Simulation summary

According to LAK with a full core hole on r2SCAN geometries, the O atom (of those within 4 Å) whose 1s level changes most at an O vacancy (charge +2) in non-crystalline InGaZnO$_4$ (remark: such values missed their lab check; a learned potential made the glass; some sites include a lasting rearrangement of the glass) has a shift of the onset of the O K-edge absorption (relative to the same atom without the defect, highest of 71 sites) of 1.01 eV, a scatter (1σ) of the shift of the onset of the O K-edge absorption (over 71 sites) of 0.37 eV, a shift of the onset of the O K-edge absorption (relative to the same atom without the defect, mean over the 5 sites where it's bonded to 2 In and 1 Ga) of -0.50 eV and a shift of the onset of the O K-edge absorption (relative to the same atom without the defect, mean over the 3 sites where it's bonded to 3 In) of -0.14 eV.

According to ωB97X-D3(BJ), gaseous ScCl2(NMe2) (name: dichloro(dimethylamido)scandium) has a Sc-Cl distance (center to ligand) of 2.312 Å, a Sc-N distance of 1.930 Å, a Cl-Sc-Cl angle of 127 degrees and a Cl-Sc-N angle of 116 degrees.

According to r2SCAN on HSE06 geometries, Rh replacing Al in α-Al$_2$O$_3$ (R-3c, rhombohedral) (charge -2, spin 1, about C3 symmetry, nucleus: O with 4 Al at 1.80 to 2.08 Å, 4.25 Å from the atom with the most spin, mean of 3 alike) has a net spin on the atom (in its Voronoi cell) of 0.003 electrons.

According to ωB97M-V/SMD//B3LYP-D4, the first transition state in the aqueous cleavage of the Si-O bond of Si(OH)2F-OH by HO2⁻ (keeping its O-O bond) (3 further explicit waters, etchant at 1 mol/L, associative path; at this point: Si-O forms) has a Si-O Wiberg bond order (bond to the leaving group) of 0.76, an intrinsic atomic orbital charge on the central Si of 1.94 e, an intrinsic atomic orbital charge on the leaving O of -0.94 e and a Si-O Wiberg bond order (forming bond) of 0.19.